{"compound": "C2Ga2NbZr3", "space_group": "No. 156", "system": "(11-20) face, 8.1 Å thick", "method": "GGA-PBEsol", "γ_surf [J/m²]": 2.26}
{"compound": "CaGe2PdPt", "space_group": "No. 119", "system": "(100) face, 4.3 Å thick", "method": "GGA-PBEsol", "γ_surf [J/m²]": 1.02}
{"compound": "AlCoCuTa", "space_group": "No. 99", "system": "(110) face, 8.0 Å thick", "method": "r²SCAN", "γ_surf [J/m²]": 2.08}
{"compound": "Mg2PdAl", "space_group": "P63/mmc", "system": "(0001) surface, 8.6 Å film", "method": "HSE06", "remark": "doubtful: it includes the strain energy of another functional's geometry", "γ_surf [J/m²]": 0.83}
{"compound": "CuNb2Ti", "space_group": "No. 99", "system": "(110) face, 6.9 Å thick", "method": "PET-MAD-S 1.6 (machine-learned potential)", "γ_surf [J/m²]": 2.11}
{"compound": "Cd2F5K", "space_group": "No. 71", "system": "(100) face, 5.2 Å thick", "method": "GGA-PBEsol", "γ_surf [J/m²]": 0.55}
{"compound": "InSn3", "space_group": "No. 194", "system": "(0001) face, 8.2 Å thick", "method": "r²SCAN", "γ_surf [J/m²]": 0.37}
{"compound": "Cd2HgO3", "space_group": "No. 44", "system": "(010) face, 10.8 Å thick", "method": "r²SCAN", "γ_surf [J/m²]": 0.87}
{"compound": "AsBa2GeN", "space_group": "No. 11", "system": "(010) face, 8.4 Å thick", "method": "LDA", "remark": "doubtful: it includes the strain energy of another functional's geometry", "γ_surf [J/m²]": 0.63}
{"compound": "Bi2SnZn", "space_group": "No. 122", "system": "(110) face, 4.6 Å thick", "method": "PET-OMat-S (machine-learned potential)", "γ_surf [J/m²]": 0.29}
{"compound": "C2N2NbTi3", "space_group": "No. 160", "system": "(11-20) face, 7.6 Å thick", "method": "GGA-PBEsol", "γ_surf [J/m²]": 3.28}
{"compound": "MgSb2Sr2", "space_group": "No. 36", "system": "(110) face, 9.2 Å thick", "method": "LDA", "remark": "doubtful: it includes the strain energy of another functional's geometry", "γ_surf [J/m²]": 0.85}
{"compound": "Au3Cu2", "space_group": "C2/m", "system": "(001) surface, 4.5 Å film", "measured": "Cu0.4Au0.6 (alloy): mean surface energy = 0.91 J/m² (1123 K)", "method": "HSE03+SOC", "remark": "doubtful: it includes the strain energy of another functional's geometry", "γ_surf [J/m²]": 1.17}
{"compound": "FeTa5", "space_group": "No. 123", "system": "(101) face, 9.1 Å thick", "method": "r2SCAN+rVV10", "remark": "doubtful: it includes the strain energy of another functional's geometry", "γ_surf [J/m²]": 3.19}
{"compound": "CdO (cadmium oxide)", "space_group": "No. 194", "system": "(10-10) face, 10.0 Å thick", "measured": "CdO (Fm-3m): mean surface energy = 0.5 J/m² (rough surface enthalpy from heat of dissolution of powder, heat of solution calorimetry)", "method": "r²SCAN", "γ_surf [J/m²]": 0.87}
{"compound": "Au4Ba3Cu2", "space_group": "No. 12", "system": "(010) face, 4.6 Å thick", "method": "HSE06", "remark": "doubtful: it includes the strain energy of another functional's geometry", "γ_surf [J/m²]": 0.68}